quartz (SiO₂) (P3₂21), fluorine–vacancy complex (F_O–V_Si), charge +1, atom: F with 1 Si at 1.58 Å, part of the defect by DFT-r2SCAN => F Bader charge q (ground state) -0.83 e
bare (100)-oriented silicon surface with asymmetric dimers in a primitive (2×2) pattern, F atom (bonded to Si, and to Si of the surface) of intact adsorbed SiMe3F, at a coverage of 0.85/nm² by r2SCAN on r2SCAN+rVV10 geometries (remark: at best metastable, as a reacted form is lower) => ground-state q_Bader(F) -0.92 e, Q_Bader of F (final state, incl. core-hole charge) -0.13 e, adsorbate Bader electron gain in the core-hole state (overstates charge transfer) 0.12